Computed values

formula	space group	case	functional	result
(10-11)-oriented FePt3 surface	P6_3/mmc	slab thickness = 9.7 Å	r²SCAN	density of states within about 0.2 eV of the Fermi level 0.793 states/eV per atom; spin polarisation near the Fermi level -17.91 %; largest spin moment on one atom 3.567 μB
BaAgI3	C2/m	(001) surface, 15.2 Å film	PBEsol	electron affinity 2.5 eV